DFT (PBEsol) gives Y4P3Se (space group I4/mmm, No. 139) a lowest optical phonon at the zone centre (negative if imaginary) of 104.1 cm⁻¹, a resistivity from phonons at 300 K (in the basal plane) of 15.24 μΩ cm, a resistivity from phonons at 300 K (along c) of 17.09 μΩ cm, an electron-phonon coupling constant λ of 0.185 and an electrons' mean free path at 300 K of 16.31 nm.